tetragonal Sn8GePb7 [P-4, no. 81] was studied in PET-MAD-S 1.6 (machine-learned potential), where its average volume per atom equals 37 Å3/atom. Within GGA-PBEsol, tetragonal Ba2Zn7Sn [P-4m2, no. 115] is found to have an average volume per atom of 22 Å3/atom.